Computed values

In0.9375Ga0.0625P/InAs0.125P0.875 on InP(001) was studied in HSE06 + spin-orbit coupling, where its conduction-band offset (InAs0.125P0.875 minus In0.9375Ga0.0625P) equals -0.060 eV, its valence-band offset (In0.9375Ga0.0625P minus InAs0.125P0.875) equals -0.070 eV, its computed bandgap of In0.9375Ga0.0625P equals 1.365 eV and its computed bandgap of InAs0.125P0.875 equals 1.234 eV.
Within r²SCAN, HfLu on amorphous Al2O3 (remark: a learned potential made the glass) is found to have a vacuum work function of the electrode cleaved from the insulator of 3.082 eV and an unrelaxed work of separation of 4.122 J/m^2.
the crystalline AuNi/amorphous ZrO2 interface, with 4.5 interfacial O atoms per nm² was studied in r²SCAN (remark: a learned potential made the glass; this method failed its lab check), where its effective gate work function φm,eff equals 5.677 eV.
LaPd3 on AlGaN2(000-1) was studied in r2SCAN with HSE06 band edges (remark: this method failed its lab check), where its ΦBn equals 2.42 eV and its ΦBp equals 1.76 eV.